First-principles data

compound & symmetry & system & method & remark & result \\
\hline
strontium phosphide & P$\bar{3}$m1, no. 164 & - & r2SCAN meta-GGA & - & orientationally averaged effective hole mass (harmonic average) 0.431 m0 \\
MgCaP$_2$Se$_6$ & R3, no. 146 & freestanding sheet, 2 layers thick & r2SCAN+rVV10 & - & orientationally averaged effective hole mass (harmonic average) 0.865 m0 \\
HRhS2 & Pmn21 & sheet, 1 layer & DFT-LDA & doubtful & orientationally averaged effective hole mass (harmonic average) 0.472 m0 \\
InCsBr$_3$ & P$\bar{1}$, no. 2 & - & MS1 & doubtful & orientationally averaged effective hole mass (harmonic average) 2.356 m0 \\
Ba2AuO2I & R-3m & - & revTPSS & doubtful & orientationally averaged effective hole mass (harmonic average) 4.383 m0 \\
VLi$_6$SbO$_8$ & P2, no. 3 & - & LAK & doubtful & orientationally averaged effective hole mass (harmonic average) 1.895 m0 \\
La2ZnPtO6 & R-3 & - & DFT (PBEsol) & - & orientationally averaged effective hole mass (harmonic average) 1.868 m0; polycrystalline shear modulus in the Voigt-Reuss-Hill approximation 51.65 GPa; Young's modulus E in the Hill approximation 140.6 GPa; single-crystal elastic constant C11 254.2 GPa; single-crystal elastic constant C12 157.3 GPa \\
SiGeS4 & P21 & - & DFT-LDA & - & orientationally averaged effective hole mass (harmonic average) 1.269 m0; polycrystalline shear modulus in the Voigt-Reuss-Hill approximation 10.49 GPa; Young's modulus E in the Hill approximation 27.03 GPa; Γ-point frequency of the computational cell's topmost phonon branch 571.5 cm^-1; mixing enthalpy with respect to P21/c SiS$_2$ and P21/c GeS$_2$ 0.145 meV per atom; ν$_{VRH}$ 0.288 \\
ZnSnS$_2$ & P6$_3$mc, no. 186 & freestanding sheet, layer number N = 1 & rVV10 & - & orientationally averaged effective hole mass (harmonic average) 0.285 m0 \\
stannite CdAg$_2$GeSe$_4$ & I$\bar{4}$2m, no. 121 & - & r2SCAN meta-GGA & doubtful: the gap is so narrow that the bands may be inverted & orientationally averaged effective hole mass (harmonic average) 0.140 m0 \\
AlCr$_3$ZnMnSe$_8$ & R3m, no. 160 & - & r2SCAN meta-GGA & - & orientationally averaged effective hole mass (harmonic average) 0.469 m0; maximum spin magnetic moment on a single atom 4.318 Bohr magnetons; mixing enthalpy with respect to R$\bar{3}$m Mn$_2$Cr$_3$AlSe$_8$ and R$\bar{3}$m Zn$_2$Cr$_3$AlSe$_8$ 0.691 meV per atom \\
Zn$_3$Hg$_2$Ca$_2$S$_7$ & Cm, no. 8 & - & r2SCAN meta-GGA & - & orientationally averaged effective hole mass (harmonic average) 0.586 m0 \\
dipotassium disulfide & P$\bar{6}$2m, no. 189 & - & r2SCAN meta-GGA & - & orientationally averaged effective hole mass (harmonic average) 1.901 m0 \\
Sr5TaSb3O15 & P3m1 & - & r2SCAN meta-GGA & - & orientationally averaged effective hole mass (harmonic average) 1.604 m0 \\
HgTeCl & P$\bar{1}$, no. 2 & freestanding sheet, layer number N = 1 & r2SCAN+D3(BJ) & - & orientationally averaged effective hole mass (harmonic average) 0.250 m0 \\
MnLaSbO$_6$ & P312, no. 149 & - & r2SCAN+rVV10 & - & orientationally averaged effective hole mass (harmonic average) 2.790 m0; maximum spin magnetic moment on a single atom 2.814 Bohr magnetons \\
silver orthotellurate & R$\bar{3}$, no. 148 & - & r2SCAN meta-GGA & - & orientationally averaged effective hole mass (harmonic average) 1.393 m0 \\
GaAlCuAgSe$_4$ & Pm, no. 6 & - & HSE06 hybrid DFT & - & orientationally averaged effective hole mass (harmonic average) 0.353 m0; mixing enthalpy with respect to Amm2 AgCuAl$_2$Se$_4$ and Amm2 AgCuGa$_2$Se$_4$ 0.626 meV per atom \\
SrHOI & P6$_3$mc, no. 186 & - & r2SCAN+D4 & - & orientationally averaged effective hole mass (harmonic average) 0.879 m0 \\
OsGe & P2$_1$3, no. 198 & - & r2SCAN meta-GGA & - & orientationally averaged effective hole mass (harmonic average) 0.824 m0; median optical transition energy 2.827 eV \\
Mn$_2$TiO$_6$ & P$\bar{3}$1m, no. 162 & - & DFT (PBEsol) & not the ground state & orientationally averaged effective hole mass (harmonic average) 1.228 m0; maximum spin magnetic moment on a single atom 2.636 Bohr magnetons \\
AlIrF$_6$ & R$\bar{3}$, no. 148 & - & DFT-LDA & doubtful & orientationally averaged effective hole mass (harmonic average) 6.862 m0 \\
NaRb$_2$As & P6$_3$/mmc, no. 194 & - & r2SCAN meta-GGA & - & orientationally averaged effective hole mass (harmonic average) 0.997 m0 \\
CdMg$_2$CaTe$_4$ & I4/mmm, no. 139 & - & rMS-RPBEl & - & orientationally averaged effective hole mass (harmonic average) 0.417 m0 \\